hydrogen interstitial in melt-quenched amorphous InGaZnO₄ (3 K/ps) (in charge state +1, bonded as H–O(Zn)2(In) with O–Zn 2.00, 2.05 Å and O–In 2.21 Å, next O 1.71 Å from H) was studied in r²SCAN (remark: a learned potential made the glass; this method's wavenumbers just missed their lab check), where its calculated harmonic O-H stretch frequency equals 3021 cm-1, its O–H distance equals 1.001 angstrom and its Bader charge of H equals 0.61 e.